rock-salt yttrium monoselenide was studied in r2SCAN meta-GGA, where its real part of the dielectric function at 633 nm equals -5.5 and its ε″(633 nm) equals 2.0.
BaAu3Ga4 in P4/mmm was studied in r2SCAN meta-GGA, where its real part of the dielectric function at 633 nm equals -17 and its ε″(633 nm) equals 22.
Within r2SCAN meta-GGA, Sr2Rh3Ge in R-3m is found to have a real part of the dielectric function at 633 nm of -4.3 and an ε″(633 nm) of 20.
LaCu2Sn2 in C2/m was studied in r2SCAN meta-GGA, where its real part of the dielectric function at 633 nm equals 3.9 and its ε″(633 nm) equals 21.
Y2PtAg3 in Pmm2 was studied in r2SCAN meta-GGA, where its real part of the dielectric function at 633 nm equals -8.8 and its ε″(633 nm) equals 11.
Mg5Ni in C2/m was studied in r2SCAN meta-GGA, where its real part of the dielectric function at 633 nm equals -19 and its ε″(633 nm) equals 29.
Within r2SCAN meta-GGA, Ca7Sb3O2 in I4/mmm is found to have a real part of the dielectric function at 633 nm of 6.2 and an ε″(633 nm) of 0.63.
AgGa3Al in Pmma was studied in r2SCAN meta-GGA, where its real part of the dielectric function at 633 nm equals -29 and its ε″(633 nm) equals 31.
Within r2SCAN meta-GGA, Ca2Mg15In2 in R-3m is found to have a real part of the dielectric function at 633 nm of -28 and an ε″(633 nm) of 20.
Within r2SCAN meta-GGA, TiTa2Sn in P4/mmm is found to have a real part of the dielectric function at 633 nm of 0.27 and an ε″(633 nm) of 25.
Mg3Ag2Ga2 in Immm was studied in r2SCAN meta-GGA, where its real part of the dielectric function at 633 nm equals -18 and its ε″(633 nm) equals 31.
Within r2SCAN+rVV10, Tl2InSe3 in C2/c is found to have a real part of the dielectric function at 633 nm of 4.8 and an ε″(633 nm) of 14.
Within r2SCAN meta-GGA, Mg2Rh3Sn2 in R3m is found to have a real part of the dielectric function at 633 nm of -7.0 and an ε″(633 nm) of 16.
Within r2SCAN meta-GGA, SrZnGaGe2 in I-4m2 is found to have a real part of the dielectric function at 633 nm of 6.6 and an ε″(633 nm) of 30.
Ti4Mo3Cu in Pmmm was studied in r2SCAN meta-GGA, where its real part of the dielectric function at 633 nm equals -3.0 and its ε″(633 nm) equals 24.
CaRh2Sn in P4/mmm was studied in r2SCAN meta-GGA, where its real part of the dielectric function at 633 nm equals 0.93 and its ε″(633 nm) equals 22.